Calculated properties

Q: What does DFT-PBEsol give for strontium indium aluminum selenide (SrInAlSe4) [P4/nbm, tetragonal]?
A: The stiffness matrix element C33 is 85.81 GPa, the stiffness matrix element C44 is 14.28 GPa, the ω_max(Γ) of the simulation cell is 374.1 1/cm, the isotropic Poisson ratio (VRH) is 0.265, the longitudinal sound velocity vl (polycrystalline) is 3.429 km s⁻¹ and the transverse elastic wave velocity in the polycrystal is 1.938 km s⁻¹.